## 4H-carborundum, hydrogen–hydrogen defect pair (H_i–H_i), 4H polytype, charge -1, spin 1/2, about C1 symmetry, nucleus: C with 4 Si at 1.86 to 1.90 Å and 1 H at 2.00 Å, 2.0 Å from the atom with the most spin
r2SCAN on HSE06 geometries results
remark: this charge is never the stable one; in a test radical the isotropic part was over 25% off the all-electron value
isotropic ¹³C hyperfine coupling constant: 26.9 MHz
¹³C anisotropic hyperfine parameter b (A∥ = a + 2b): 6.61 MHz

## cubic diamond (carbon), copper substitutional (Cu_C), charge 0, spin 3/2, about Td symmetry, nucleus: C with 4 C at 1.53 to 1.55 Å, 3.92 Å from the atom with the most spin, mean of 12 alike
PBEsol on HSE06 geometries results
isotropic ¹³C hyperfine coupling constant: 8.34 MHz
¹³C anisotropic hyperfine parameter b (A∥ = a + 2b): 1.50 MHz
spin-up minus spin-down electron count in the atom's Voronoi cell: 0.033 electrons